Computed values

| compound | system | functional | remark | result |
|---|---|---|---|---|
| Si0.5Ge0.5(100)-(2×1):Cl (one Cl per dimer atom) | etch step (*Si)2SiCl2 + HCl(g) → (*Si)SiCl3 + *SiH (HCl breaking the Si-Si back bond; once the site has reacted with 1 Cl2), silicon atom with starting bonds of 2.04 and 2.06 Å to chlorine and 2.33 and 2.33 Å to silicon, losing the 2.33 Å bond, 1.22 nm² simulation cell | RPBE//r2SCAN+rVV10 | r2SCAN+rVV10 missed its lab check on barriers; includes the strain of a crowded layer; one random arrangement of the alloy | activation barrier (from the adsorbed state) 2.35 eV; transition-state energy (relative to the separated reactants) 2.43 eV; reverse barrier 2.21 eV; overall barrier (largest rise from any state to a later one) 2.43 eV |
| otherwise adsorbate-free InP(110) surface | reaction CH3* → CH2* + H* (decomposition of an adsorbed fragment; the group's H moves to a surface P atom that is three or more bonds from its site, and its C atom bonds to a surface In atom that is two bonds from its site) at two bonded surface atoms (In-CH3 and P-H), slab model with a 1.47 nm² lateral cell | r2SCAN+rVV10 | this method missed its lab check on barriers | activation barrier 2.88 eV; reverse barrier 0.92 eV |
| chlorinated m-HfO2(-111) with 9.2 Cl/nm² | ligand transfer Cl* + Htfac → tfac* + HCl (tfac = trifluoroacetylacetonate), which hands tfac to a top Hf atom (originally bonded to 4 O and 3 Cl), periodic surface cell, 1.31 nm² in area | rev-vdW-DF2//r2SCAN+rVV10 | r2SCAN+rVV10 missed its lab check on barriers; a higher saddle may lie on the way; a lower path may exist; includes the strain of a crowded layer | activation barrier (from the adsorbed state) 1.36 eV; transition-state energy (relative to the separated reactants) 0.90 eV; overall barrier (largest rise from any state to a later one, desorption included) 1.36 eV |
| LiF (100) surface | ligand transfer F* + Htfac → tfac* + HF (tfac = trifluoroacetylacetonate), which hands tfac to a top Li atom (originally bonded to 5 F), periodic surface cell, 1.18 nm² in area | ωB97M-V//r2SCAN+rVV10 | r2SCAN+rVV10 missed its lab check on barriers; a higher saddle may lie on the way; a lower path may exist; the barrier may be largely the molecule's release from another site; the saddle may be that of another motion | activation barrier (from the adsorbed state) 1.96 eV; transition-state energy (relative to the separated reactants) 1.24 eV; reverse barrier (from the adsorbed products) 0.09 eV |
| W(110), with half a layer of O in threefold hollows (2×1) | reaction WF6 → WF5* + F* (dissociative adsorption), 1.13 nm² cell | RPBE//r2SCAN+rVV10 | r2SCAN+rVV10 missed its lab check on barriers; a structure isn't fully relaxed; the saddle covers only part of the step; the saddle may be that of another motion | activation barrier (from the adsorbed state) 0.60 eV; transition-state energy (relative to the separated reactants) 1.23 eV; reverse barrier 0.74 eV; overall barrier (largest rise from any state to a later one) 1.23 eV |
| vitreous Hf2Si2O5N2 | reaction Si-O + H2 → Si-H + H-O of one molecule with one Si-O bond, via the lowest-energy TS located among the bonds studied | rev-vdW-DF2 on r2SCAN+rVV10 geometries | barely checked against measurements; a learned potential made the glass; probably about 0.2 eV too low, to judge by coupled cluster on molecules; the search is unsure in glasses with a metal; the attacked bond doesn't fully break; a higher saddle may lie on the way; includes the molecule's move from another atom, where it may react more easily | activation barrier (from the molecule's lowest state beside the bond) 0.65 eV |
| hydroxylated β-Ga2O3(010), with 5.8 terminal OH and 5.8 bridging OH per nm² | reaction O-H* + In(acac)3 → O-In(acac)2* + Hacac (first ligand exchange), 1.37 nm² cell | ωB97M-V//r2SCAN+rVV10 | r2SCAN+rVV10 missed its lab check on barriers; crowded by its periodic images; the saddle may be that of another motion | activation barrier (from the adsorbed state) 0.70 eV; transition-state energy (relative to the separated reactants) -1.52 eV; reverse barrier (from the adsorbed state) 0.96 eV |
| bare GaN (10-10) slab subjected to −1.5% in-plane strain | reaction NH3(g) → NH2* + H* (dissociative adsorption; NH2 goes to the Ga atom and H to the N atom) at two bonded surface atoms (bare Ga and bare N), slab model with a 1.28 nm² lateral cell | RPBE//r2SCAN+rVV10 | r2SCAN+rVV10 missed its lab check on barriers | activation barrier (from the adsorbed state) 0.85 eV; transition-state energy (relative to the separated reactants) -0.24 eV |
| rutile SnO2(110), hydroxylated with 4.7 terminal OH/nm² and 4.7 bridging OH/nm² | reaction OH* + EtOH → OEt* + H2O (surface group's replacement), slab model with a 1.29 nm² lateral cell | rev-vdW-DF2//r2SCAN+rVV10 | not checked against measurements; a lower path may exist; sensitive to the slab's thickness | activation barrier (from the adsorbed state) 0.86 eV; transition-state energy (relative to the separated reactants) 0.17 eV; reverse barrier (from the adsorbed products) 0.62 eV |
| otherwise chlorine-covered, 2×1-reconstructed (001) surface of silicon | reaction Si3H8(g) → Si3H7* + H* (dissociative adsorption) at the two atoms of one dimer (bare Si and bare Si), simulation box cross-sectional area: 2.36 nm2 | HSE06-D3(BJ)//r2SCAN+rVV10 | r2SCAN+rVV10 missed its lab check on barriers | activation barrier (from the adsorbed state) 0.24 eV; transition-state energy (relative to the separated reactants) -0.66 eV; reverse barrier 2.00 eV; overall barrier (largest rise from any state to a later one) 0.24 eV |
| (110)-oriented InAs with a clean surface | etch step (*AsF)(*F)2InF → the surface without it + InF3(g) (InF3 leaving; once the site has reacted with 3 F2), periodic surface cell, 1.57 nm² in area | RPBE//r2SCAN+rVV10 | not checked against measurements; it's only for a move to another site; the saddle covers only part of the step; the saddle may be that of another motion | activation barrier 0.39 eV; reverse barrier (from the adsorbed products) 0.40 eV; overall barrier (largest rise from any state to a later one, desorption included) 0.89 eV |
| α-cristobalite SiO2(101) with 4.9 single silanols per nm² | reaction O-H* + GeCl4 + NMe3 → O-GeCl3* + NMe3·HCl (first ligand exchange), 1.63 nm² cell | RPBE//r2SCAN+rVV10 | r2SCAN+rVV10 missed its lab check on barriers | activation barrier (from the adsorbed state) 1.00 eV; transition-state energy (relative to the separated reactants) 0.99 eV; reverse barrier (largest rise from a minimum to a saddle) 1.29 eV; overall barrier (largest rise from any state to a later one, desorption included) 1.00 eV |